Computed values

Ru2Al3 (I4/mmm, No. 139), one S atom captured by the Ru monovacancy, S coordination: 4 Ru + 5 Al, one Al atom shifted from Al site to Ru site
functional: PBEsol on rescaled r²SCAN geometries
remark: not checked against measurements
interstitial S–vacancy binding energy without zero-point correction (positive = attractive): 3.33 eV
vacancy trap binding energy for the sulfur interstitial (attraction positive, r2SCAN ZPVE included): 3.35 eV